monoclinic BiSbS₂Te [Cm] / rVV10 / theoretical band gap 0.51 eV